Q: What does HSE06 on r2SCAN geometries give for an O atom (bonded to 1 In, 1 Ga and 1 Zn; 3.31 Å from the defect) at an O vacancy (charge +2; the missing O was bonded to 3 Ga and 1 Zn; nearest metals Ga at 2.1 Å, Zn at 2.3 Å, Ga at 2.4 Å, Ga at 2.4 Å and Ga at 3.1 Å) in low-density amorphous structure of InGaZnO4 at 5.53 grams per cubic centimetre (remark: such values missed their lab check; a learned potential made the glass)?
A: The quadrupole coupling C_Q of ¹⁷O is 4.24 MHz.